Computed values

SrPd3AgAu (P-6m2)
functional: r2SCAN
ħω_p (intraband, unscreened): 3.95 eV
minimum Drude plasma frequency over polarization directions: 3.54 eV
lowest-energy plasmon: 7.40 eV
plasmonic FOM (−Re ε/Im ε) at 633 nm: 0.19
α_s (opaque sample): 42 %
T_lum (film thickness 10 nm): 26 %

La12Fe6Sb (Im-3)
functional: r2SCAN
average Bader volume of La: 29.3 Å^3
average Bader volume of Fe: 24.5 Å^3
average Bader volume of Sb: 47.8 Å^3